First-principles data

crystal	theory	remark	reaction enthalpy at 298 K [kJ/mol]
gas-phase reaction W((CH3)3CN)2(N(CH3)2)2 → WH((CH3)3CN)2(N(CH3)2) + CH3NCH2	rev-vdW-DF2//PBE0-D3(BJ)	not checked against measurements	151.8